## Li2ZrN2 [P-3m1], neutral Zr vacancy, 45-atom cell, from the pure elements
PBE results
E_f: 10.73 eV

## Hf₃SSe₂Te₃ [P3m1], neutral Se-on-S antisite defect (SeS), 36-atom simulation cell, with respect to the elemental phases
r2SCAN+D3(BJ) results
E_f: 0.45 eV